Within DD-PBE0 on HSE06 geometries, Mn replacing Si (Mn(Si)) in 4H-SiC (P6_3mc, hexagonal) (4H polytype, charge +1, spin 1, on the hexagonal site of Si, about C3v symmetry, nucleus: C with 4 Si at 1.88 to 1.90 Å, 4.73 Å from the atom with the most spin, mean of 3 alike) (remark: may be spin-contaminated) is found to have an isotropic ¹³C hyperfine coupling constant of -0.18 MHz, a b(¹³C) (where A∥ = a + 2b) of -0.22 MHz and a Voronoi spin population of the atom of -0.007 electrons.